Simulation summary

| Crystal | Case | Functional | Length of the new C-La bond in the product [Å] |
|---|---|---|---|
| (0001) LaF3 | ligand transfer F* + B(CH3)3 → CH3* + BF(CH3)2, which hands CH3 to a top La atom (originally bonded to 9 F), 1.33 nm² cell | r2SCAN+rVV10 | 2.76 |